{"formula": "otherwise H-covered Si(001)-2×1 with rebonded SB steps", "case": "reaction H2Se(g) → SeH* + H* (dissociative adsorption) at two neighbouring rebonded atoms at a step's foot (bare Si and bare Si), 4.73 nm² cell", "xc": "rev-vdW-DF2//r2SCAN+rVV10", "remark": "r2SCAN+rVV10 missed its lab check on barriers", "activation energy from the adsorbed state [eV]": -0.04, "apparent activation energy (TS relative to the separated reactants) [eV]": -0.35, "backward reaction barrier [eV]": 2.58, "overall reaction barrier, maximum energy rise from any state to a subsequent state [eV]": 0.00}
{"formula": "beta-Si3N4 (0001) with 6.0 OH and 6.0 NH groups per nm²", "case": "reaction Ru(chd)(CO)3 → Ru(chd)(CO)2* + CO (Ru(chd)(CO)3 = tricarbonyl(1,3-cyclohexadiene)ruthenium), 1.50 nm² cell", "xc": "ωB97M-V//r2SCAN+rVV10", "remark": "r2SCAN+rVV10 missed its lab check on barriers; the slab has a lower form", "activation barrier from the adsorbed state [eV]": 1.45, "apparent barrier (transition state vs. separated reactants) [eV]": 0.73}
{"formula": "clean a-HfO2", "case": "etch step *HfBr + HBr(g) → *HfBr-Br + H (on 1 O) (HBr splitting its H-Br bond; once the site has reacted with 1 HBr), 1.19 nm² cell", "xc": "HSE06-D3(BJ)//r2SCAN+rVV10", "remark": "not checked against measurements; a barrierless path may exist; a lower path may exist; one patch of a glass that a learned potential made", "activation energy from the adsorbed state [eV]": 0.74, "energy of the transition state relative to the isolated reactants [eV]": -0.02}
{"formula": "stepped (0001) surface of 4H-SiC (bilayer step height), all other surface sites capped by H", "case": "reaction SiH2Cl* + H* → SiH2* + HCl(g) (elimination from an adsorbed fragment; the group's Cl leaves with the other site's H) at an atom of a step's edge and the lower terrace's nearest (C-SiH2Cl and Si-H), 2.62 nm² cell", "xc": "RPBE//r2SCAN+rVV10", "remark": "not checked against measurements; the reference surface relaxed to a lower form", "activation energy [eV]": 2.34, "reverse reaction barrier relative to the adsorbed product state [eV]": 1.28}
{"formula": "amorphous Al2O3 with 7.2 OH/nm²", "case": "reaction O-H* + SiMe3(OMe) → O-SiMe3* + MeOH (SiMe3(OMe) = methoxytrimethylsilane), 1.11 nm² cell", "xc": "rev-vdW-DF2//r2SCAN+rVV10", "remark": "r2SCAN+rVV10 missed its lab check on barriers; crowded by its periodic images; one patch of a glass that a learned potential made; the slab has a lower form", "activation barrier from the adsorbed state [eV]": 1.37, "apparent barrier (transition state vs. separated reactants) [eV]": 0.33}
{"formula": "organosilicate glass (SiCOH) with CH2 as a quarter of its bridges (modelled as Si32C16O48H32)", "case": "reaction Si-C + NH3 → Si-NH2 + H-C of one molecule with one Si-C bond, at the bond with the lowest transition state found", "xc": "PBE0-D3(BJ) on r2SCAN+rVV10 geometries", "remark": "barely checked against measurements; the glass is a bond-switching model; probably about 0.2 eV too low, to judge by coupled cluster on molecules", "E_act with respect to the molecule's most favorable state next to the bond [eV]": 0.74}
{"formula": "H-covered Si(001)-2×1", "case": "reaction Si2H6(g) + H* → SiH3* + SiH4(g) (exchange with a surface group; the two bonds swap partners) at a surface Ge atom next to Ge, 2.36 nm² cell", "xc": "HSE06-D3(BJ)//r2SCAN+rVV10", "remark": "not checked against measurements", "activation energy from the adsorbed state [eV]": 2.24, "apparent activation energy (TS relative to the separated reactants) [eV]": 1.72, "reverse reaction barrier relative to the adsorbed product state [eV]": 2.53, "energetic span of the reaction path, desorption included (largest rise from any state to a later one) [eV]": 2.24}
{"formula": "amorphous SiO2 with 4.1 OH per nm², carrying the product of O-H* + Ru(tmm)(CO)3 → O-Ru(CO)3(tmm·H)*", "case": "reaction Ru(CO)3(tmm·H)* + H2 → RuH(CO)3(tmm·H)* + H* (with that H on an atom that held the fragment), 1.45 nm² cell", "xc": "optB88-vdW//r2SCAN+rVV10", "remark": "not checked against measurements; one patch of a glass that a learned potential made; the slab has a lower form", "activation barrier from the adsorbed state [eV]": 1.31, "apparent barrier (transition state vs. separated reactants) [eV]": 1.18}
{"formula": "amorphous phase of Hf2Si2O5N2", "case": "reaction Si-N + H2O → Si-OH + H-N of one molecule with one Si-N bond, at one 1.7 Å bond picked as typical, with the attacked Si bonded to 2 O and 2 N, and the leaving N to 3 Si at angles of 122° and 123° to the bond", "xc": "r2SCAN+rVV10", "remark": "barely checked against measurements; a learned potential made the glass; other bonds change too; probably about 0.2 eV too low, to judge by coupled cluster on molecules; the search is unsure in glasses with a metal; the highest of 2 saddles; includes the molecule's move from another atom, where it may react more easily; the attacked bond doesn't fully break; a higher saddle may lie on the way", "E_act with respect to the molecule's most favorable state next to the bond [eV]": 2.75}
{"formula": "bare GaN film surface, (10-10) orientation", "case": "reaction Hf(NMe2)4 → Hf(NMe2)3* + NMe2* (dissociative adsorption), 0.99 nm² cell", "xc": "rev-vdW-DF2//r2SCAN+rVV10", "remark": "r2SCAN+rVV10 missed its lab check on barriers; a higher saddle may lie on the way; crowded by its periodic images; other bonds change too", "activation energy from the adsorbed state [eV]": 0.56, "apparent activation energy (TS relative to the separated reactants) [eV]": -3.53, "backward reaction barrier [eV]": 0.22}
{"formula": "Pt(111) with 8.4 F/nm² on the terrace", "case": "etch step *PtF5 + *F → PtF6(g) (the Pt is an adatom, and takes F from the terrace), 1.07 nm² cell", "xc": "r2SCAN+rVV10", "remark": "not checked against measurements; its electronic state is in doubt", "forward activation energy, relative to the initial state (IS) [eV]": 1.00, "activation energy of the reverse reaction, measured from the adsorbed products [eV]": 0.89}
{"formula": "otherwise clean GaAs(001)-c(4×4)α", "case": "reaction H* + H* → H2(g) (recombinative desorption) at the two atoms of one dimer (Ga-H and As-H), the dimer is the middle one of its block, 1.28 nm² cell", "xc": "HSE06-D3(BJ)//r2SCAN+rVV10", "remark": "r2SCAN+rVV10 missed its lab check on barriers; the surface rearranged as it relaxed", "activation energy [eV]": 1.38, "reverse reaction barrier relative to the adsorbed product state [eV]": 1.35}
{"formula": "hydrogen-passivated (2×1) reconstruction of the germanium (001) surface, outside the reaction site", "case": "reaction SiH2Cl* → SiH* + HCl(g) (elimination from an adsorbed fragment; the group's Cl leaves with one of its own H atoms) at the two atoms of one dimer (Ge-SiH2Cl and Ge-H), 2.56 nm² cell", "xc": "r2SCAN+rVV10", "remark": "not checked against measurements", "activation energy relative to the initial point of the path [eV]": 2.88, "reverse reaction barrier relative to the adsorbed product state [eV]": 0.34}
{"formula": "Cu2O(100) with 5.6×10¹⁴ cm⁻² bridging OH (copper native oxide model)", "case": "reaction Ru(C6H6)(chd) → Ru(C6H6)* + chd (Ru(C6H6)(chd) = (benzene)(1,3-cyclohexadiene)ruthenium), 1.43 nm² cell", "xc": "HSE06-D3(BJ)//r2SCAN+rVV10", "remark": "r2SCAN+rVV10 missed its lab check on barriers; a lower path may exist; from a constrained structure, not a true saddle", "activation barrier from the adsorbed state [eV]": 2.79, "apparent barrier (transition state vs. separated reactants) [eV]": 1.72}
{"formula": "bare Ta(110) surface", "case": "reaction BuSH → SH* + C4H9* (BuSH = butanethiol), 1.23 nm² cell", "xc": "r2SCAN+rVV10", "remark": "this method missed its lab check on barriers; a lower path may exist", "activation barrier from the adsorbed state [eV]": 0.45, "apparent barrier (transition state vs. separated reactants) [eV]": -1.63}
{"formula": "α-AlF3(01-12) at its sixfold site", "case": "ligand transfer F* + SiCl3(CH3) → Cl* + SiFCl2(CH3), which hands Cl to a top Al atom (originally bonded to 6 F), 1.92 nm² cell", "xc": "HSE06-D3(BJ)//r2SCAN+rVV10", "remark": "r2SCAN+rVV10 missed its lab check on barriers; a higher saddle may lie on the way; the barrier may be largely the molecule's release from another site; the saddle may be that of another motion", "activation energy from the adsorbed state [eV]": 0.73, "energy of the transition state relative to the isolated reactants [eV]": -0.07, "activation energy of the reverse reaction, measured from the adsorbed products [eV]": 1.31, "effective barrier including desorption, defined as the largest rise from any state to a later state [eV]": 1.21}
{"formula": "bare Cu(111) surface", "case": "reaction SiH3(NSi2H6) → SiH3* + NSi2H6*, 0.88 nm² cell", "xc": "rev-vdW-DF2//r2SCAN+rVV10", "remark": "r2SCAN+rVV10 missed its lab check on barriers", "activation barrier from the adsorbed state [eV]": 0.84, "apparent barrier (transition state vs. separated reactants) [eV]": 0.26}
{"formula": "bare TiN(100)", "case": "reaction ZnEt2 → C4H9Zn* + H* (by C-H scission, on the surface's metal atoms; ZnEt2 = diethylzinc), 1.16 nm² cell", "xc": "r2SCAN+rVV10", "remark": "this method missed its lab check on barriers", "activation barrier from the adsorbed state [eV]": 1.79, "apparent barrier (transition state vs. separated reactants) [eV]": 0.51}
{"formula": "hydroxylated monoclinic ZrO2(-111) facet bearing 4.5 bridging OH groups per square nanometer", "case": "reaction Hf(NMe2)4 → Hf(NMe2)3* + NMe2* (Hf(NMe2)4 = tetrakis(dimethylamido)hafnium), 1.33 nm² cell", "xc": "ωB97M-V//r2SCAN+rVV10", "remark": "r2SCAN+rVV10 missed its lab check on barriers; includes a rearrangement of the surface", "activation barrier from the adsorbed state [eV]": 1.49}
{"formula": "PSG with a 1:8 P:Si atomic ratio (modeled as Si32P4O74)", "case": "reaction Si-O + HCl → Si-Cl + H-O of one molecule with one Si-O bond, at the bond with the lowest transition state found", "xc": "PBE0-D3(BJ) on r2SCAN+rVV10 geometries", "remark": "barely checked against measurements; the glass is a bond-switching model; probably about 0.2 eV too low, to judge by coupled cluster on molecules", "E_act with respect to the molecule's most favorable state next to the bond [eV]": 1.00}
{"formula": "bare MgO(100)", "case": "ligand transfer O* + CCl4 → O-CCl3* + Cl*, which hands Cl to a top Mg atom (originally bonded to 5 O), 1.41 nm² cell", "xc": "RPBE//r2SCAN+rVV10", "remark": "not checked against measurements; a lower path may exist; a structure isn't fully relaxed; its electronic state is in doubt; the ligand ends on another atom; the saddle may be that of another motion", "activation energy from the adsorbed state [eV]": 1.54, "energy of the transition state relative to the isolated reactants [eV]": 1.82, "backward reaction barrier [eV]": 2.18, "overall activation energy, taken as the largest climb from any state to a later one [eV]": 1.82}
{"formula": "W(110) with 3.5 F/nm² on the terrace", "case": "etch step *WF4 + *F → WF5(g) (the W is an adatom, and takes F from the terrace), 1.13 nm² cell", "xc": "rev-vdW-DF2//r2SCAN+rVV10", "remark": "not checked against measurements; the reference surface isn't in its lowest form; the surface rearranged as it relaxed", "activation energy [eV]": 0.81, "reverse activation barrier relative to an intermediate [eV]": 0.15}
{"formula": "bare Ru(0001)", "case": "reaction MeSH → SMe* + H* (by S-H scission; MeSH = methanethiol), 1.01 nm² cell", "xc": "RPBE//r2SCAN+rVV10", "remark": "r2SCAN+rVV10 missed its lab check on barriers", "activation barrier from the adsorbed state [eV]": 0.19, "apparent barrier (transition state vs. separated reactants) [eV]": -0.52}